{"formula": "the gas-phase dissociative electron attachment e⁻ + Ta(tBu)F4 → Ta(tBu)F3⁻ + F", "xc": "ωB97M-V//ωB97X-D3(BJ)", "remark": "not checked against measurements", "thermodynamic threshold (T = 0 K) [eV]": 4.91}
{"formula": "gas-phase dissociative ionization e⁻ + IrCp(OH2) → IrCp⁺ + H2O + 2 e⁻", "xc": "ωB97M-V//ωB97X-D3(BJ)", "remark": "not checked against measurements; a ground state's spin is unsure", "thermodynamic threshold (T = 0 K) [eV]": 7.30}
{"formula": "gas-phase dissociative ionization e⁻ + Rh(NH2)(chd) → Rh(chd) + NH2⁺ + 2 e⁻", "case": "chd: 1,3-cyclohexadiene", "xc": "ωB97M-V//ωB97X-D3(BJ)", "remark": "not checked against measurements", "thermodynamic threshold (T = 0 K) [eV]": 14.51}
{"formula": "the gas-phase ion-pair formation e⁻ + CoCl2(OH2) → CoCl(OH2)⁺ + Cl⁻ + e⁻", "xc": "B2GP-PLYP-D3(BJ)//ωB97X-D3(BJ)", "remark": "not checked against measurements", "thermodynamic threshold (T = 0 K) [eV]": 7.73}
{"formula": "the gas-phase ion-pair formation e⁻ + TeCl(OMe) → TeCl⁻ + OCH3⁺ (rearranged) + e⁻", "xc": "B2GP-PLYP-D3(BJ)//ωB97X-D3(BJ)", "remark": "not checked against measurements", "thermodynamic threshold (T = 0 K) [eV]": 7.13}
{"formula": "gas-phase dissociative ionization e⁻ + GeCp(OH) → GeCp + OH⁺ + 2 e⁻", "xc": "ωB97M-V//ωB97X-D3(BJ)", "remark": "not checked against measurements", "thermodynamic threshold (T = 0 K) [eV]": 17.31}
{"formula": "electron-impact fragmentation of GaHFCl gas into the cation GaHCl⁺ and the atomic anion F⁻", "xc": "B2GP-PLYP-D3(BJ)//ωB97X-D3(BJ)", "remark": "not checked against measurements", "thermodynamic threshold (T = 0 K) [eV]": 9.59}
{"formula": "electron-impact fragmentation of TaF2Cl3 gas into the cation TaF2Cl2⁺ and the atomic anion Cl⁻", "xc": "ωB97M-V//ωB97X-D3(BJ)", "remark": "not checked against measurements", "thermodynamic threshold (T = 0 K) [eV]": 7.80}
{"formula": "electron-impact fragmentation of YCl2(NCO) gas into the cation YCl(NCO)⁺ and the atomic anion Cl⁻", "xc": "r2SCAN-D4//ωB97X-D3(BJ)", "remark": "not checked against measurements", "thermodynamic threshold (T = 0 K) [eV]": 8.13}
{"formula": "dissociative electron attachment to gas-phase HfBr3 yielding Br⁻ and HfBr2", "xc": "r2SCAN-D4//ωB97X-D3(BJ)", "remark": "not checked against measurements", "thermodynamic threshold (T = 0 K) [eV]": 1.41}
{"formula": "gas-phase dissociative ionization e⁻ + GaMe2(OiPr) → GaMe2 + OiPr⁺ (rearranged) + 2 e⁻", "xc": "B2GP-PLYP-D3(BJ)//ωB97X-D3(BJ)", "remark": "not checked against measurements", "thermodynamic threshold (T = 0 K) [eV]": 9.82}
{"formula": "the gas-phase dissociative electron attachment e⁻ + GeHBr → GeH⁻ + Br", "xc": "ωB97M-V//ωB97X-D3(BJ)", "remark": "not checked against measurements", "thermodynamic threshold (T = 0 K) [eV]": 2.31}